First-principles data

According to GGA-PBEsol, cubic Nb3Se (Pm-3n) has a mass density of 8.969 g/cm³, a mean nearest-neighbour distance of 2.624 Å, an a-axis lattice constant of 5.097 Å and a mean interatomic distance between selenium and its 12 nearest neighbouring atoms of 2.850 Å.
According to r2SCAN meta-GGA, tetragonal TiZrIn (I4mm) has a mass density of 6.804 g/cm³, a mean nearest-neighbour distance of 2.935 Å, an a-axis lattice constant of 3.417 Å, a lattice constant c of 10.61 Å and an average of the 12 shortest interatomic distances from the Ti site of 3.101 Å.
At the GGA-PBEsol level, tetragonal Ba2CoZnN (P4/mmm) shows a mass density of 6.045 g/cm³, a mean nearest-neighbour distance of 2.507 Å, an a-axis lattice constant of 5.688 Å, a lattice constant c of 3.507 Å and an average of the 2 shortest interatomic distances from the Co site of 1.753 Å.
When GaSb (F-43m) is measured, the density is 5.61 g/cm³ (300 K). According to r2SCAN meta-GGA, wurtzite GaSb (P63mc) has a mass density of 5.519 g/cm³, a mean nearest-neighbour distance of 2.652 Å, an a-axis lattice constant of 4.321 Å, a lattice constant c of 7.127 Å and an average of the 4 shortest interatomic distances from the Ga site of 2.655 Å.
According to HSE06 hybrid DFT, orthorhombic LuTiNO2 (I212121) has a mass density of 7.945 g/cm³, a mean nearest-neighbour distance of 2.019 Å, an a-axis lattice constant of 5.386 Å, a cell parameter along the b axis of 5.464 Å, a lattice constant c of 7.637 Å and an average of the 5 shortest interatomic distances from the Lu site of 2.284 Å.
At the r2SCAN meta-GGA level, hexagonal Ta2WN3 (P-62c) shows a mass density of 14.52 g/cm³, a mean nearest-neighbour distance of 2.069 Å, an a-axis lattice constant of 5.179 Å, a lattice constant c of 5.786 Å and an average of the 6 shortest interatomic distances from the W site of 2.155 Å.
In experiments on Cu2SiTe3 (phase not stated), the density is 5.47 g/cm³. According to GGA-PBEsol, Cu2SiTe3 (Cmc21) has a mass density of 5.871 g/cm³, a mean nearest-neighbour distance of 2.522 Å, an a-axis lattice constant of 12.40 Å, a cell parameter along the b axis of 7.170 Å, a lattice constant c of 6.844 Å and an average of the 4 shortest interatomic distances from the Te site of 2.545 Å.
At the r2SCAN meta-GGA level, rhombohedral In2Al5Sb4As3 (R3m) shows a mass density of 4.534 g/cm³, a mean nearest-neighbour distance of 2.566 Å, an a-axis lattice constant of 4.307 Å, a lattice constant c of 73.62 Å and an average of the 4 shortest interatomic distances from the Sb site of 2.675 Å.